First-principles data

Boltzmann equation in PET-MAD, on a structure that the potential relaxed and DFT didn't gives TlCuCd2Sb2S6 (I-42m) (temperature: 300) a proportion of lattice thermal conductivity due to interband phonon tunnelling at 300 K (Boltzmann transport, machine-learned interatomic potential) of 35.62 %, a MLIP-BTE ratio of four-phonon to total scattering for heat-conducting modes at T = 300 K of 14.0 %, a mean free path above which phonons carry half of the heat at 300 K (Boltzmann transport, machine-learned potential) of 5.0 nm, an a-axis lattice thermal conductivity at 300 K (BTE, machine-learned potential) of 0.50 W/(m·K), a lattice thermal conductivity along the b axis at 300 K from the Boltzmann transport equation with a machine-learning potential of 0.50 W/(m·K) and a c-axis κ_lat at 300 K from Boltzmann transport with a machine-learned force field of 0.42 W/(m·K).
Boltzmann equation in PET-MAD, on a structure that the potential relaxed and DFT didn't predicts that In3AsS3 (Cm) (temperature: 300, grain: 50) has a proportion of lattice thermal conductivity due to interband phonon tunnelling at 300 K (Boltzmann transport, machine-learned interatomic potential) of 1.26 %, a MLIP-BTE ratio of four-phonon to total scattering for heat-conducting modes at T = 300 K of 20.6 %, a mean free path above which phonons carry half of the heat at 300 K (Boltzmann transport, machine-learned potential) of 50.8 nm, an a-axis lattice thermal conductivity at 300 K (BTE, machine-learned potential) of 4.19 W/(m·K), a lattice thermal conductivity along the b axis at 300 K from the Boltzmann transport equation with a machine-learning potential of 5.84 W/(m·K) and a c-axis κ_lat at 300 K from Boltzmann transport with a machine-learned force field of 2.71 W/(m·K).